Task: estimate the r²SCAN+D3(BJ) result for SnPt2SSe5 (P3m1) (+1% biaxial strain in the (0001) plane).
Answer: DOS near EF (about ±0.2 eV) 0.100 states/eV per atom, elastic strain energy 2.214 meV atom⁻¹ and mean in-plane stress (negative in compression) 1.574 GPa

Q: What does HSE06 give for SrAuS2 (No. 166)?
A: The DOS near EF (about ±0.2 eV) is 1.122 states/eV per atom, the ⟨vF⟩ is 1.940 10⁵ m/s, the second-order elastic constant C11 is 21.94 GPa, the second-order elastic constant C12 is 33.16 GPa, the second-order elastic constant C13 is 30.78 GPa and the second-order elastic constant C33 is 53.05 GPa.

Q: What does optPBE-vdW give for Ba2Mn2Rh2As3P (No. 5) (at 4.5 GPa)?
A: The DOS near EF (about ±0.2 eV) is 0.549 states/eV per atom.

Q: What does HSE06 give for CoNiAgCu (No. 25)?
A: The DOS near EF (about ±0.2 eV) is 0.278 states/eV per atom, the spin polarization near the Fermi level is -24.59 % and the largest local magnetic moment (spin contribution) is 2.280 μ_B.